DFT results

## Zn at a (11$\bar{2}$3)[1$\bar{1}$00] STGB in hcp Ru, 1.21 at/nm² of solute
DFT-PBEsol results
remark: the same calculation in r2SCAN missed its lab check
segregation energy from its most stable site in bulk Ru (negative if bound) (most stable site): -0.92 eV